Simulation summary

1. potassium metaniobate (P4mm), -2% (110) biaxial strain: HSE06 hybrid DFT (remark: doubtful) directionally averaged hole effective mass (harmonic mean) 1.381 mₑ
2. BaBiMgO6Ta (F-43m): r2SCAN meta-GGA (remark: doubtful) directionally averaged hole effective mass (harmonic mean) 1.538 mₑ
3. Mg2Cd2ZnTe5 (Cm): GGA-PBEsol directionally averaged hole effective mass (harmonic mean) 0.278 mₑ
4. C2F6Hg2O6Se2 (P-1), at 1.5 GPa: r²SCAN+D4 (remark: doubtful) directionally averaged hole effective mass (harmonic mean) 3.209 mₑ
5. carbon dioxide (P4_2/mnm): MS2 (remark: doubtful) directionally averaged hole effective mass (harmonic mean) 3.083 mₑ
6. molybdenum(IV) selenide (P-6m2): r²SCAN+D3(BJ) directionally averaged hole effective mass (harmonic mean) 1.021 mₑ [experiment: MoSe2 (phase not stated): hole mass = 0.67 m_e (monolayer, spin-resolved, lighter of two spin-split valence bands)]
7. CsKI2O6 (Pm), -0.75% biaxial strain in the (001) plane: r2SCAN meta-GGA directionally averaged hole effective mass (harmonic mean) 0.729 mₑ, E_strained − E_unstrained 0.589 meV per atom, mean in-plane normal stress in the tension-positive convention -0.465 GPa
8. AgScSe2 (P4_2/m): GGA-PBEsol directionally averaged hole effective mass (harmonic mean) 1.019 mₑ, elastic tensor component C11 22.50 GPa, elastic tensor component C12 12.66 GPa, elastic tensor component C13 2.24 GPa, elastic tensor component C33 47.91 GPa
9. Mo2S8Zr (P-3m1): r²SCAN+D3(BJ) directionally averaged hole effective mass (harmonic mean) 0.716 mₑ
10. BaO5PbZr (C2/c), -0.5% (100) biaxial strain: GGA-PBEsol directionally averaged hole effective mass (harmonic mean) 0.678 mₑ, E_strained − E_unstrained 0.663 meV per atom, mean in-plane normal stress in the tension-positive convention -0.983 GPa
11. C8H26Al2N4 (P-1), +1% (001) biaxial strain: r²SCAN+D3(BJ) directionally averaged hole effective mass (harmonic mean) 3.059 mₑ, E_strained − E_unstrained 0.048 meV per atom, mean in-plane normal stress in the tension-positive convention 0.202 GPa
12. BaI6SrTl2 (R3), uniaxial strain ∥ [0001]: +3%: PBEsol+D3 (remark: doubtful: it relaxed to a cell whose proportions differ from the given one's by over 8%) directionally averaged hole effective mass (harmonic mean) 1.039 mₑ, E_strained − E_unstrained 0.307 meV per atom, uniaxial stress σ (positive in tension) 0.084 GPa
13. lutetium oxide fluoride (R-3m): GGA-PBEsol (remark: doubtful) directionally averaged hole effective mass (harmonic mean) 1.481 mₑ
14. C10H6O2 (P-1): r²SCAN+D3(BJ)+SOC (remark: doubtful) directionally averaged hole effective mass (harmonic mean) 1.847 mₑ
15. SrLaGaO4 (I4mm), on the lattice of SrLaAlO4: r2SCAN meta-GGA directionally averaged hole effective mass (harmonic mean) 0.839 mₑ
16. BiCdI (P2_1/m): rMGGAC directionally averaged hole effective mass (harmonic mean) 0.433 mₑ
17. dibismuth tritelluride (P2_1/m): optB88-vdW directionally averaged hole effective mass (harmonic mean) 0.363 mₑ [experiment: Bi2Te3 (R-3m): hole mass = 0.21 m_e (300 K)]
18. I2La2Pb (R-3m), -0.5% (001) biaxial strain: PBEsol+D3(BJ) (remark: doubtful: the gap is so narrow that the bands may be inverted) directionally averaged hole effective mass (harmonic mean) 0.579 mₑ
19. AsBa4Br2Sb (I-4m2): AM05 directionally averaged hole effective mass (harmonic mean) 0.439 mₑ
20. TiGeO4 (Cmmm): GGA-PBEsol directionally averaged hole effective mass (harmonic mean) 1.658 mₑ
21. bismuth tungsten oxide (Aea2), -1.5% (001) biaxial strain: HSE06 hybrid DFT (remark: doubtful) directionally averaged hole effective mass (harmonic mean) 4.548 mₑ
22. C6H11NO2 (P-1), +1.5% uniaxial strain along [010]: r²SCAN+D3(BJ) (remark: doubtful: a label or description may not fit the structure that was computed) directionally averaged hole effective mass (harmonic mean) 4.246 mₑ, uniaxial stress σ (positive in tension) 0.104 GPa
23. CdCuNaS2 (P3m1), at 4.5 GPa: HSE06 hybrid DFT (remark: doubtful) directionally averaged hole effective mass (harmonic mean) 0.422 mₑ
24. GaAl3SbAs3 (P3m1): r2SCAN meta-GGA directionally averaged hole effective mass (harmonic mean) 0.242 mₑ
25. AlGa2PS3 (Cm): r2SCAN meta-GGA (remark: doubtful) directionally averaged hole effective mass (harmonic mean) 0.843 mₑ
26. Cs6RbKHg4P4 (Cm): DFT-LDA (remark: doubtful) directionally averaged hole effective mass (harmonic mean) 2.473 mₑ
27. BrCl14P3 (I4/m): GGA-PBEsol (remark: doubtful) directionally averaged hole effective mass (harmonic mean) 2.771 mₑ
28. Li3SSe3V (R3m): GGA-PBEsol (remark: doubtful) directionally averaged hole effective mass (harmonic mean) 1.478 mₑ, Poisson's ratio (Voigt–Reuss–Hill average) 0.312
29. Mg4Se5Zn (R3m): r2SCAN meta-GGA directionally averaged hole effective mass (harmonic mean) 0.530 mₑ
30. C2H5O3Re (P21/c), at 4.5 GPa: rVV10 (remark: doubtful: two programs disagree under rVV10) directionally averaged hole effective mass (harmonic mean) 4.306 mₑ
31. Ba3O4Sr (Cmmm): r2SCAN meta-GGA directionally averaged hole effective mass (harmonic mean) 0.978 mₑ
32. elemental sulfur (C2/c), +1.5% [010]/[001] shear strain: TM (remark: doubtful) directionally averaged hole effective mass (harmonic mean) 0.631 mₑ